Calculated properties

1. Cu6 Ge1 Sn1 in Pmm2: r²SCAN Ge 4s orbital occupancy per atom 1.6, DOS-weighted average of E − EF over occupied Ge 4s states -9.10 eV, Ge 4p orbital occupancy per atom 3.5, DOS-weighted average of E − EF over occupied Ge 4p states -4.18 eV